{"formula": "Zr3Hf3N", "sg": "Fd-3m", "xc": "r2SCAN", "largest atomic magnetic moment [μB]": 0.60, "saturation magnetization [T]": 0.16, "magnitude of the spin polarization at the Fermi level [%]": 14, "FM stabilisation energy against the most favourable competing order [meV per magnetic atom]": 25}
{"formula": "TaScC", "sg": "Pmmn", "xc": "r2SCAN", "total magnetic moment per atom [μB per atom]": 0.0}
{"formula": "SnCa2O4", "sg": "Pbam", "xc": "r2SCAN", "formation energy from the elements [eV per atom]": -2.7}
{"formula": "Sr3Bi2Se6", "sg": "C2/m", "xc": "r2SCAN", "formation energy from the elements [eV per atom]": -1.5}
{"formula": "petedunnite (CaZnSi2O6)", "sg": "C2/c", "case": "(110) surface", "xc": "r2SCAN", "surface energy [J/m²]": 0.9}
{"formula": "TiHf16Sc7N16", "sg": "Fmmm", "xc": "r2SCAN", "B_0 [GPa]": 182}
{"formula": "(103)-oriented FeMnCaGe2 surface", "sg": "P4/nmm", "xc": "r2SCAN", "surface energy [J/m²]": 1.0}
{"formula": "Ta2Zn4O9", "sg": "P-3c1", "case": "Ti_{Zn}", "xc": "r²SCAN, against HSE06's band edges", "donor ionization energy ΔE_D from the conduction band edge [eV]": 0.49, "deepest-level depth for Ti [eV]": 1.37, "acceptor transition level relative to the valence band maximum [eV]": 4.75}
{"formula": "SnTi2O6", "sg": "P42/mnm", "xc": "DD-RSH-CAM with spin-orbit coupling", "computed minimum direct energy gap less the fundamental gap with the dielectric-dependent range-separated hybrid DD-RSH-CAM [eV]": 0.00}
{"formula": "Nb5TaC4", "sg": "C2/m", "xc": "r²SCAN+rVV10", "total magnetic moment per atom [μB per atom]": 0.0}
{"formula": "TiS2", "sg": "R-3m", "xc": "HSE06 with spin-orbit coupling", "computed electronic band gap [eV]": 0.6, "expt.": "TiS2 (1T, P-3m1): band gap = 0.17 eV"}
{"formula": "(0001)-oriented MnLi2Br6 surface", "sg": "R-3", "xc": "r²SCAN+rVV10", "VBM depth below vacuum [eV]": 7.3}
{"formula": "GaScO3", "sg": "R-3", "xc": "r2SCAN", "volume per atom [Å^3/atom]": 11}
{"formula": "Pb4GeTe5", "sg": "R-3m", "xc": "optB86b-vdW", "total magnetic moment per atom [μB per atom]": 0.0}
{"formula": "KZn4As2P", "sg": "P4/mmm", "case": "(001) surface", "xc": "band alignment in G0W0 (on r²SCAN's bands)", "ionisation potential of the most stable crystal face from one-shot GW [eV]": 2.62, "EA (G0W0, most stable surface) [eV]": 1.81}
{"formula": "Ti2SiN", "sg": "P63/mmc", "case": "dilute B impurity", "xc": "r2SCAN", "heat of solution of boron on the nitrogen sublattice [eV]": -0.20, "N-site substitutional solution enthalpy of B at solute saturation [eV]": 0.88, "B_N defect relaxation volume ΔV_rel [Å3]": 4.6}
{"formula": "GaSc3C3", "sg": "Pmma", "xc": "r²SCAN+rVV10", "volume per atom [Å^3/atom]": 14}
{"formula": "beta-UNiO4", "xc": "r²SCAN+U+rVV10", "hole effective mass in the lightest direction [mₑ]": 2.30, "largest principal effective mass of holes [mₑ]": 9.34, "energy separation between the VBM and the opposite-spin valence band edge [eV]": 0.00, "vertical energy spacing from the valence band edge to the next band below [eV]": 0.32}
{"formula": "(113)-oriented HgIBr surface", "sg": "Cmc21", "xc": "r²SCAN+rVV10", "surface energy [J/m²]": 0.2}
{"formula": "AgNa2Sb", "sg": "Cmcm", "xc": "r2SCAN", "mass density [g/cm3]": 4.38, "signed distance to the hull of all other phases (positive above) [meV per atom]": -35, "E_coh per atom [eV per atom]": 2.34}
{"formula": "SbTe", "sg": "P-3m1", "xc": "r²SCAN+D4", "B_0 [GPa]": 30}
{"formula": "InCsI2", "sg": "P21/m", "xc": "r²SCAN+rVV10", "volume per atom [Å^3/atom]": 45}
{"formula": "In2Li3", "sg": "R-3m", "xc": "r2SCAN", "mass density [g/cm3]": 4.39, "signed distance to the hull of all other phases (positive above) [meV per atom]": -7, "E_coh per atom [eV per atom]": 2.28, "DOS at the Fermi level [per eV per atom]": 0.20}
{"formula": "Nd2Ta2O7Cl2", "sg": "C2/m", "xc": "r2SCAN", "volume per atom [Å^3/atom]": 15}
{"formula": "Sc3C4", "sg": "P4/mnc", "xc": "r2SCAN", "volume per atom [Å^3/atom]": 12}
{"formula": "(100)-oriented SnLa2CaN surface", "sg": "P4/mmm", "xc": "r²SCAN+rVV10", "surface energy [J/m²]": 0.9}
{"formula": "Co5Fe2", "sg": "C2/m", "case": "neutral Va_{Co}", "xc": "r2SCAN", "net magnetic moment of the vacancy supercell relative to the pristine supercell [μB]": -1.95}
{"formula": "Ga3Zr6Hf4Sb3", "sg": "P-62m", "xc": "PBEsol", "G-modulus [GPa]": 63, "Young's modulus E [GPa]": 162}
{"formula": "(010)-oriented HgAg2SiSe4 surface", "sg": "Pc", "xc": "r²SCAN+rVV10", "surface energy [J/m²]": 0.2}
{"formula": "AlLaTeO6", "sg": "P312", "xc": "HSE06 with spin-orbit coupling", "minimum direct gap minus fundamental gap from HSE06 with spin-orbit coupling [eV]": 0.27, "HSE06 energy gap without minus with spin-orbit interaction [eV]": 0.01}
{"formula": "BeHg3Te4", "sg": "I-42m", "xc": "r²SCAN+rVV10", "mass density [g/cm3]": 7.50, "signed distance to the hull of all other phases (positive above) [meV per atom]": 14, "E_coh per atom [eV per atom]": 2.24}
{"formula": "Nb3B4", "sg": "Immm", "case": "(017) surface", "xc": "r2SCAN", "surface energy [J/m²]": 3.1}